* isolated slab with 6 metal-atom layers built from bulk P42/nmc HfO2 in the (101) orientation, indexed on a 3.6 × 3.6 × 5.2 Å cell, bare, doped with 2 Dy for Hf and 1 O vacancy per 45 Å² cell, dopants in the outermost cation layer: r²SCAN on r²SCAN+rVV10 geometries (remark: the same calculation in r2SCAN+rVV10 missed its lab check; the doped film is only metastable; the doped film is only metastable with the dopants in the middle) segregation energy from the film's middle (negative if favorable) -0.649 eV per Dy